- MnCrV4 (space group P4/mmm, #123), Mn_V× center (next to 1 Cr, 4 Mn and 9 V), 24-atom simulation cell: HISS DOS near EF (about ±0.4 eV) 0.571 states/eV per atom
- IrCo3Ni2 (space group P3m1), (11-20) surface, 3.8 Å film: PBEsol average nearest-neighbor distance ⟨dNN⟩ 2.322 Å, separation of the film's two opposite outermost atomic planes 2.592 Å, closest atom–atom distance 2.240 Å
- AlZn2Rh3(010) (space group Cmmm, #65), film 6.3 angstroms in thickness: PET-OMAD-S (machine-learned potential) γ_surf 2.10 J/m²
- Zn2Cd2Se3Te(11-20) (space group R3m, #160), film 4.2 angstroms in thickness: HISS+SOC ionization potential 6.45 eV
- CrMo8W2 (space group C2/m, #12): r²SCAN a-axis lattice constant 15.95 Å, b-axis length 3.132 Å, unit-cell parameter c 7.006 Å, ρ 11.68 g/cm³, average nearest-neighbor distance ⟨dNN⟩ 2.690 Å, lattice parameter β (conventional cell) 105.3 deg
- Ga2ZnGeO6 (space group P-3m1, #164), Se_O center (next to 3 Ga), 1 in every 24 substituted: PBE0 calculated maximum gap around the Fermi energy 1.840 eV, calculated E_LUMO − E_HOMO 1.840 eV
- GaTeSiAs (space group P3m1, #156): rev-vdW-DF2 ΔHf -0.13 eV per atom
- Rh3CoMg4Si2 (space group Amm2, #38): LDA DOS near EF (about ±0.4 eV) 0.462 states/eV per atom
- Au3Lu(100) (space group Pmmn, #59), film 7.4 angstroms in thickness: HISS+SOC (remark: doubtful) DOS near EF (about ±0.2 eV) 0.327 states/eV per atom
- Al3GaInSb5(010) (space group Cm, #8), film 6.6 angstroms in thickness: HSE03 ionization potential 5.11 eV
- D022 Al3Nb, Cu_Al center (site 2 of 2), 1 in every 27 substituted: r2SCAN+rVV10 DOS near EF (about ±0.4 eV) 0.244 states/eV per atom
- Au6SrBa2(10-10) (space group P6/mmm, #191), film 7.1 angstroms in thickness: r2SCAN+SOC calculated band gap 0.00 eV
- Cr4ZrHf (space group F-43m, #216): PBEsol+SOC DOS near EF (about ±0.4 eV) 0.823 states/eV per atom
- Sn2GaIn6(100) (space group C2/m, #12), film 6.2 angstroms in thickness: r²SCAN (remark: doubtful) DOS near EF (about ±0.2 eV) 0.383 states/eV per atom
- Ga2PtHf2(001) (space group C2/m, #12), film 8.6 angstroms in thickness: WC DOS near EF (about ±0.2 eV) 0.655 states/eV per atom
- paramontroseite VO2: HSE06 (remark: doubtful) calculated band gap 0.83 eV [lab value: VO2 (monoclinic): band gap = 0.7 eV (semiconducting phase below 68 C)]
- OsKOBr4 (space group C2/m, #12): LDA magnetization M 0.05 μB per atom
- Zr5Ge4 (space group P63/mcm), Ta substituting for Zr (7-fold site), 1 in 20: PBEsol DOS near EF (about ±0.4 eV) 0.469 states/eV per atom
- PtSn2S2Se4 (space group P3m1, #156), S_Se× center (site 3 of 4), 63-site supercell, all Δμ = 0 relative to the elemental phases: optB88-vdW (remark: doubtful: it includes the strain energy of another functional's geometry) energy of formation -0.20 eV
- CuRh2W, thin film exposing the (100) face, ~8 Å thick ({110} of the parent tetragonal lattice), outermost Cu replaced by Ni: HSE06 calculated band gap 0.00 eV
- 1T-PdTe2, Re_Pd center, 1 in every 9 substituted: HSE06 DOS near EF (about ±0.4 eV) 0.369 states/eV per atom
- AgAuMgSr (space group R3m, #160): r²SCAN a-axis lattice constant 4.704 Å, unit-cell parameter c 15.91 Å
- CoNi (space group P-6m2): MEAM (force field) cell volume per atom 11.0 Å³ per atom
- Pb3SSeTe (space group P21/m), I substituting for Se, 1 in 4: HSE06 calculated maximum gap around the Fermi energy 1.078 eV, calculated E_LUMO − E_HOMO 0.000 eV